Relaxed structures from a DFT study of an ordered alloy with Si on 1 of 8 Ti sites in TiN (Fm-3m); neutral Ti7SiN8 cell of symmetry Fm-3m, in tension along [100]

They can include metastable forms, forms that only their symmetry keeps from distorting, and reference structures, such as a clean host or a free molecule. Many lattices were held, and may come from another functional.

The crystal with its guest (Ti7SiN8), relaxed in r2SCAN with the lattice free:
{"group": "Fm-3m", "cell": {"a": 8.402}, "sites": [["N", "8c", 0.25, 0.25, 0.25], ["N", "24e", 0, 0, 0.2313], ["Si", "4a", 0, 0, 0], ["Ti", "4b", 0, 0, 0.5], ["Ti", "24d", 0, 0.25, 0.25]]}

The crystal with its guest (Ti7SiN8), relaxed in r2SCAN with its tensile strain held at 1% and its other strains free:
{"group": "I4/mmm", "cell": {"a": 5.931, "c": 8.486}, "sites": [["N", "4d", 0, 0.5, 0.25], ["N", "4e", 0, 0, 0.2313], ["N", "8h", 0.2312, 0.2312, 0], ["Si", "2a", 0, 0, 0], ["Ti", "2b", 0, 0, 0.5], ["Ti", "4c", 0, 0.5, 0], ["Ti", "8f", 0.25, 0.25, 0.25]]}

The crystal with its guest (Ti7SiN8), relaxed in r2SCAN with its tensile strain held at 2.5% and its other strains free:
{"group": "I4/mmm", "cell": {"a": 5.916, "c": 8.612}, "sites": [["N", "4d", 0, 0.5, 0.25], ["N", "4e", 0, 0, 0.2314], ["N", "8h", 0.231, 0.231, 0], ["Si", "2a", 0, 0, 0], ["Ti", "2b", 0, 0, 0.5], ["Ti", "4c", 0, 0.5, 0], ["Ti", "8f", 0.25, 0.25, 0.25]]}

The crystal with its guest (Ti7SiN8), relaxed in r2SCAN with its tensile strain held at 5% and its other strains free:
{"group": "I4/mmm", "cell": {"a": 5.893, "c": 8.822}, "sites": [["N", "4d", 0, 0.5, 0.25], ["N", "4e", 0, 0, 0.2319], ["N", "8h", 0.2308, 0.2308, 0], ["Si", "2a", 0, 0, 0], ["Ti", "2b", 0, 0, 0.5], ["Ti", "4c", 0, 0.5, 0], ["Ti", "8f", 0.25, 0.25, 0.25]]}

The crystal with its guest (Ti7SiN8), relaxed in r2SCAN with its tensile strain held at 7.5% and its other strains free:
{"group": "I4/mmm", "cell": {"a": 5.873, "c": 9.032}, "sites": [["N", "4d", 0, 0.5, 0.25], ["N", "4e", 0, 0, 0.2323], ["N", "8h", 0.2306, 0.2306, 0], ["Si", "2a", 0, 0, 0], ["Ti", "2b", 0, 0, 0.5], ["Ti", "4c", 0, 0.5, 0], ["Ti", "8f", 0.25, 0.25, 0.25]]}

The crystal with its guest (Ti7SiN8), relaxed in r2SCAN with its tensile strain held at 10% and its other strains free:
{"group": "I4/mmm", "cell": {"a": 5.854, "c": 9.243}, "sites": [["N", "4d", 0, 0.5, 0.25], ["N", "4e", 0, 0, 0.2326], ["N", "8h", 0.2306, 0.2306, 0], ["Si", "2a", 0, 0, 0], ["Ti", "2b", 0, 0, 0.5], ["Ti", "4c", 0, 0.5, 0], ["Ti", "8f", 0.25, 0.25, 0.25]]}

The crystal with its guest (Ti7SiN8), relaxed in r2SCAN with its tensile strain held at 12.5% and its other strains free:
{"group": "I4/mmm", "cell": {"a": 5.836, "c": 9.453}, "sites": [["N", "4d", 0, 0.5, 0.25], ["N", "4e", 0, 0, 0.2324], ["N", "8h", 0.2308, 0.2308, 0], ["Si", "2a", 0, 0, 0], ["Ti", "2b", 0, 0, 0.5], ["Ti", "4c", 0, 0.5, 0], ["Ti", "8f", 0.25, 0.25, 0.25]]}

The crystal with its guest (Ti7SiN8), relaxed in r2SCAN with its tensile strain held at 15% and its other strains free:
{"group": "I4/mmm", "cell": {"a": 5.815, "c": 9.663}, "sites": [["N", "4d", 0, 0.5, 0.25], ["N", "4e", 0, 0, 0.2319], ["N", "8h", 0.2311, 0.2311, 0], ["Si", "2a", 0, 0, 0], ["Ti", "2b", 0, 0, 0.5], ["Ti", "4c", 0, 0.5, 0], ["Ti", "8f", 0.25, 0.25, 0.25]]}

The crystal with its guest (Ti7SiN8), relaxed in r2SCAN with its tensile strain held at 17.5% and its other strains free:
{"group": "I4/mmm", "cell": {"a": 5.796, "c": 9.873}, "sites": [["N", "4d", 0, 0.5, 0.25], ["N", "4e", 0, 0, 0.2308], ["N", "8h", 0.2317, 0.2317, 0], ["Si", "2a", 0, 0, 0], ["Ti", "2b", 0, 0, 0.5], ["Ti", "4c", 0, 0.5, 0], ["Ti", "8f", 0.25, 0.25, 0.25]]}

The crystal with its guest (Ti7SiN8), relaxed in r2SCAN with its tensile strain held at 20% and its other strains free:
{"group": "I4/mmm", "cell": {"a": 5.753, "c": 10.083}, "sites": [["N", "4d", 0, 0.5, 0.25], ["N", "4e", 0, 0, 0.1852], ["N", "8h", 0.2427, 0.2427, 0], ["Si", "2a", 0, 0, 0], ["Ti", "2b", 0, 0, 0.5], ["Ti", "4c", 0, 0.5, 0], ["Ti", "8f", 0.25, 0.25, 0.25]]}

The crystal with its guest (Ti7SiN8), relaxed in r2SCAN with its tensile strain held at 15% and its other strains free:
{"group": "I4/mmm", "cell": {"a": 5.797, "c": 9.663}, "sites": [["N", "4d", 0, 0.5, 0.25], ["N", "4e", 0, 0, 0.1946], ["N", "8h", 0.2409, 0.2409, 0], ["Si", "2a", 0, 0, 0], ["Ti", "2b", 0, 0, 0.5], ["Ti", "4c", 0, 0.5, 0], ["Ti", "8f", 0.25, 0.25, 0.25]]}

The crystal with its guest (Ti7SiN8), relaxed in r2SCAN with its tensile strain held at 14.37% and its other strains free:
{"group": "I4/mmm", "cell": {"a": 5.821, "c": 9.61}, "sites": [["N", "4d", 0, 0.5, 0.25], ["N", "4e", 0, 0, 0.2317], ["N", "8h", 0.2311, 0.2311, 0], ["Si", "2a", 0, 0, 0], ["Ti", "2b", 0, 0, 0.5], ["Ti", "4c", 0, 0.5, 0], ["Ti", "8f", 0.25, 0.25, 0.25]]}

The crystal with its guest (Ti7SiN8), relaxed in r2SCAN with its tensile strain held at 14.68% and its other strains free:
{"group": "I4/mmm", "cell": {"a": 5.818, "c": 9.636}, "sites": [["N", "4d", 0, 0.5, 0.25], ["N", "4e", 0, 0, 0.2312], ["N", "8h", 0.2312, 0.2312, 0], ["Si", "2a", 0, 0, 0], ["Ti", "2b", 0, 0, 0.5], ["Ti", "4c", 0, 0.5, 0], ["Ti", "8f", 0.25, 0.25, 0.25]]}

The crystal with its guest (Ti7SiN8), relaxed in r2SCAN with its tensile strain held at 14.68% and its other strains free:
{"group": "I4/mmm", "cell": {"a": 5.8, "c": 9.636}, "sites": [["N", "4d", 0, 0.5, 0.25], ["N", "4e", 0, 0, 0.1953], ["N", "8h", 0.2408, 0.2408, 0], ["Si", "2a", 0, 0, 0], ["Ti", "2b", 0, 0, 0.5], ["Ti", "4c", 0, 0.5, 0], ["Ti", "8f", 0.25, 0.25, 0.25]]}

The crystal with its guest (Ti7SiN8), relaxed in r2SCAN with its tensile strain held at 14.37% and its other strains free:
{"group": "I4/mmm", "cell": {"a": 5.804, "c": 9.61}, "sites": [["N", "4d", 0, 0.5, 0.25], ["N", "4e", 0, 0, 0.1965], ["N", "8h", 0.2405, 0.2405, 0], ["Si", "2a", 0, 0, 0], ["Ti", "2b", 0, 0, 0.5], ["Ti", "4c", 0, 0.5, 0], ["Ti", "8f", 0.25, 0.25, 0.25]]}

The crystal with its guest (Ti7SiN8), relaxed in r2SCAN with its tensile strain held at 14.06% and its other strains free:
{"group": "I4/mmm", "cell": {"a": 5.823, "c": 9.584}, "sites": [["N", "4d", 0, 0.5, 0.25], ["N", "4e", 0, 0, 0.2318], ["N", "8h", 0.2311, 0.2311, 0], ["Si", "2a", 0, 0, 0], ["Ti", "2b", 0, 0, 0.5], ["Ti", "4c", 0, 0.5, 0], ["Ti", "8f", 0.25, 0.25, 0.25]]}

The crystal with its guest (Ti7SiN8), relaxed in r2SCAN with its tensile strain held at 14.06% and its other strains free:
{"group": "I4/mmm", "cell": {"a": 5.807, "c": 9.584}, "sites": [["N", "4d", 0, 0.5, 0.25], ["N", "4e", 0, 0, 0.1978], ["N", "8h", 0.2401, 0.2401, 0], ["Si", "2a", 0, 0, 0], ["Ti", "2b", 0, 0, 0.5], ["Ti", "4c", 0, 0.5, 0], ["Ti", "8f", 0.25, 0.25, 0.25]]}

The crystal with its guest (Ti7SiN8), relaxed in r2SCAN with its tensile strain held at 13.75% and its other strains free:
{"group": "I4/mmm", "cell": {"a": 5.824, "c": 9.558}, "sites": [["N", "4d", 0, 0.5, 0.25], ["N", "4e", 0, 0, 0.2272], ["N", "8h", 0.232, 0.232, 0], ["Si", "2a", 0, 0, 0], ["Ti", "2b", 0, 0, 0.5], ["Ti", "4c", 0, 0.5, 0], ["Ti", "8f", 0.25, 0.25, 0.25]]}

The crystal with its guest (Ti7SiN8), relaxed in PBEsol with the lattice free:
{"group": "Fm-3m", "cell": {"a": 8.355}, "sites": [["N", "8c", 0.25, 0.25, 0.25], ["N", "24e", 0, 0, 0.2677], ["Si", "4b", 0, 0, 0.5], ["Ti", "4a", 0, 0, 0], ["Ti", "24d", 0, 0.25, 0.25]]}

The crystal with its guest (Ti7SiN8), relaxed in PBEsol with its tensile strain held at 1% and its other strains free:
{"group": "I4/mmm", "cell": {"a": 5.898, "c": 8.439}, "sites": [["N", "4d", 0, 0.5, 0.25], ["N", "4e", 0, 0, 0.2323], ["N", "8h", 0.2323, 0.2323, 0], ["Si", "2a", 0, 0, 0], ["Ti", "2b", 0, 0, 0.5], ["Ti", "4c", 0, 0.5, 0], ["Ti", "8f", 0.25, 0.25, 0.25]]}

The crystal with its guest (Ti7SiN8), relaxed in PBEsol with its tensile strain held at 2.5% and its other strains free:
{"group": "I4/mmm", "cell": {"a": 5.885, "c": 8.564}, "sites": [["N", "4d", 0, 0.5, 0.25], ["N", "4e", 0, 0, 0.2322], ["N", "8h", 0.2322, 0.2322, 0], ["Si", "2a", 0, 0, 0], ["Ti", "2b", 0, 0, 0.5], ["Ti", "4c", 0, 0.5, 0], ["Ti", "8f", 0.25, 0.25, 0.25]]}

The crystal with its guest (Ti7SiN8), relaxed in PBEsol with its tensile strain held at 5% and its other strains free:
{"group": "I4/mmm", "cell": {"a": 5.864, "c": 8.773}, "sites": [["N", "4d", 0, 0.5, 0.25], ["N", "4e", 0, 0, 0.2321], ["N", "8h", 0.2322, 0.2322, 0], ["Si", "2a", 0, 0, 0], ["Ti", "2b", 0, 0, 0.5], ["Ti", "4c", 0, 0.5, 0], ["Ti", "8f", 0.25, 0.25, 0.25]]}

The crystal with its guest (Ti7SiN8), relaxed in PBEsol with its tensile strain held at 7.5% and its other strains free:
{"group": "I4/mmm", "cell": {"a": 5.846, "c": 8.982}, "sites": [["N", "4d", 0, 0.5, 0.25], ["N", "4e", 0, 0, 0.2318], ["N", "8h", 0.2323, 0.2323, 0], ["Si", "2a", 0, 0, 0], ["Ti", "2b", 0, 0, 0.5], ["Ti", "4c", 0, 0.5, 0], ["Ti", "8f", 0.25, 0.25, 0.25]]}

The crystal with its guest (Ti7SiN8), relaxed in PBEsol with its tensile strain held at 10% and its other strains free:
{"group": "I4/mmm", "cell": {"a": 5.827, "c": 9.191}, "sites": [["N", "4d", 0, 0.5, 0.25], ["N", "4e", 0, 0, 0.2309], ["N", "8h", 0.2326, 0.2326, 0], ["Si", "2a", 0, 0, 0], ["Ti", "2b", 0, 0, 0.5], ["Ti", "4c", 0, 0.5, 0], ["Ti", "8f", 0.25, 0.25, 0.25]]}

The crystal with its guest (Ti7SiN8), relaxed in PBEsol with its tensile strain held at 12.5% and its other strains free:
{"group": "I4/mmm", "cell": {"a": 5.804, "c": 9.4}, "sites": [["N", "4d", 0, 0.5, 0.25], ["N", "4e", 0, 0, 0.2145], ["N", "8h", 0.2363, 0.2363, 0], ["Si", "2a", 0, 0, 0], ["Ti", "2b", 0, 0, 0.5], ["Ti", "4c", 0, 0.5, 0], ["Ti", "8f", 0.25, 0.25, 0.25]]}

The crystal with its guest (Ti7SiN8), relaxed in PBEsol with its tensile strain held at 15% and its other strains free:
{"group": "I4/mmm", "cell": {"a": 5.774, "c": 9.609}, "sites": [["N", "4d", 0, 0.5, 0.25], ["N", "4e", 0, 0, 0.1987], ["N", "8h", 0.2405, 0.2405, 0], ["Si", "2a", 0, 0, 0], ["Ti", "2b", 0, 0, 0.5], ["Ti", "4c", 0, 0.5, 0], ["Ti", "8f", 0.25, 0.25, 0.25]]}

The crystal with its guest (Ti7SiN8), relaxed in PBEsol with its tensile strain held at 11.25% and its other strains free:
{"group": "I4/mmm", "cell": {"a": 5.816, "c": 9.295}, "sites": [["N", "4d", 0, 0.5, 0.25], ["N", "4e", 0, 0, 0.2249], ["N", "8h", 0.234, 0.234, 0], ["Si", "2a", 0, 0, 0], ["Ti", "2b", 0, 0, 0.5], ["Ti", "4c", 0, 0.5, 0], ["Ti", "8f", 0.25, 0.25, 0.25]]}

The crystal with its guest (Ti7SiN8), relaxed in RPBE with the lattice free:
{"group": "Fm-3m", "cell": {"a": 8.492}, "sites": [["N", "8c", 0.25, 0.25, 0.25], ["N", "24e", 0, 0, 0.2313], ["Si", "4a", 0, 0, 0], ["Ti", "4b", 0, 0, 0.5], ["Ti", "24d", 0, 0.25, 0.25]]}

The crystal with its guest (Ti7SiN8), relaxed in RPBE with its tensile strain held at 1% and its other strains free:
{"group": "I4/mmm", "cell": {"a": 5.994, "c": 8.577}, "sites": [["N", "4d", 0, 0.5, 0.25], ["N", "4e", 0, 0, 0.2312], ["N", "8h", 0.2314, 0.2314, 0], ["Si", "2a", 0, 0, 0], ["Ti", "2b", 0, 0, 0.5], ["Ti", "4c", 0, 0.5, 0], ["Ti", "8f", 0.25, 0.25, 0.25]]}

The crystal with its guest (Ti7SiN8), relaxed in RPBE with its tensile strain held at 2.5% and its other strains free:
{"group": "I4/mmm", "cell": {"a": 5.978, "c": 8.704}, "sites": [["N", "4d", 0, 0.5, 0.25], ["N", "4e", 0, 0, 0.231], ["N", "8h", 0.2313, 0.2313, 0], ["Si", "2a", 0, 0, 0], ["Ti", "2b", 0, 0, 0.5], ["Ti", "4c", 0, 0.5, 0], ["Ti", "8f", 0.25, 0.25, 0.25]]}

The crystal with its guest (Ti7SiN8), relaxed in RPBE with its tensile strain held at 5% and its other strains free:
{"group": "I4/mmm", "cell": {"a": 5.956, "c": 8.917}, "sites": [["N", "4d", 0, 0.5, 0.25], ["N", "4e", 0, 0, 0.2307], ["N", "8h", 0.2314, 0.2314, 0], ["Si", "2a", 0, 0, 0], ["Ti", "2b", 0, 0, 0.5], ["Ti", "4c", 0, 0.5, 0], ["Ti", "8f", 0.25, 0.25, 0.25]]}

The crystal with its guest (Ti7SiN8), relaxed in RPBE with its tensile strain held at 7.5% and its other strains free:
{"group": "I4/mmm", "cell": {"a": 5.935, "c": 9.129}, "sites": [["N", "4d", 0, 0.5, 0.25], ["N", "4e", 0, 0, 0.2302], ["N", "8h", 0.2316, 0.2316, 0], ["Si", "2a", 0, 0, 0], ["Ti", "2b", 0, 0, 0.5], ["Ti", "4c", 0, 0.5, 0], ["Ti", "8f", 0.25, 0.25, 0.25]]}

The crystal with its guest (Ti7SiN8), relaxed in RPBE with its tensile strain held at 12.5% and its other strains free:
{"group": "I4/mmm", "cell": {"a": 5.885, "c": 9.553}, "sites": [["N", "4d", 0, 0.5, 0.25], ["N", "4e", 0, 0, 0.2057], ["N", "8h", 0.2381, 0.2381, 0], ["Si", "2a", 0, 0, 0], ["Ti", "2b", 0, 0, 0.5], ["Ti", "4c", 0, 0.5, 0], ["Ti", "8f", 0.25, 0.25, 0.25]]}

The crystal with its guest (Ti7SiN8), relaxed in RPBE with its tensile strain held at 8.75% and its other strains free:
{"group": "I4/mmm", "cell": {"a": 5.924, "c": 9.235}, "sites": [["N", "4d", 0, 0.5, 0.25], ["N", "4e", 0, 0, 0.2295], ["N", "8h", 0.2318, 0.2318, 0], ["Si", "2a", 0, 0, 0], ["Ti", "2b", 0, 0, 0.5], ["Ti", "4c", 0, 0.5, 0], ["Ti", "8f", 0.25, 0.25, 0.25]]}

The crystal with its guest (Ti7SiN8), relaxed in RPBE with its tensile strain held at 11.25% and its other strains free:
{"group": "I4/mmm", "cell": {"a": 5.901, "c": 9.447}, "sites": [["N", "4d", 0, 0.5, 0.25], ["N", "4e", 0, 0, 0.2155], ["N", "8h", 0.2354, 0.2354, 0], ["Si", "2a", 0, 0, 0], ["Ti", "2b", 0, 0, 0.5], ["Ti", "4c", 0, 0.5, 0], ["Ti", "8f", 0.25, 0.25, 0.25]]}

The crystal with its guest (Ti7SiN8), relaxed in RPBE with its tensile strain held at 10% and its other strains free:
{"group": "I4/mmm", "cell": {"a": 5.913, "c": 9.341}, "sites": [["N", "4d", 0, 0.5, 0.25], ["N", "4e", 0, 0, 0.224], ["N", "8h", 0.2332, 0.2332, 0], ["Si", "2a", 0, 0, 0], ["Ti", "2b", 0, 0, 0.5], ["Ti", "4c", 0, 0.5, 0], ["Ti", "8f", 0.25, 0.25, 0.25]]}

The crystal with its guest (Ti7SiN8), relaxed in RPBE with its tensile strain held at 10.57% and its other strains free:
{"group": "I4/mmm", "cell": {"a": 5.907, "c": 9.39}, "sites": [["N", "4d", 0, 0.5, 0.25], ["N", "4e", 0, 0, 0.2219], ["N", "8h", 0.2338, 0.2338, 0], ["Si", "2a", 0, 0, 0], ["Ti", "2b", 0, 0, 0.5], ["Ti", "4c", 0, 0.5, 0], ["Ti", "8f", 0.25, 0.25, 0.25]]}
